Computed values

[HSE06] Li2SrTiO4 (space group P63cm): net magnetic moment μ = 0.00 μB per atom
[r2SCAN] Na3SbS4 (space group Pban): net magnetic moment μ = 0.00 μB per atom